Calculated properties

gas-phase oxidative addition Rh(C2H4)Cp + Cl2 → Rh(C2H4)CpCl2 by ωB97X-D3(BJ) → Hirshfeld charge on Rh in the product 0.42 e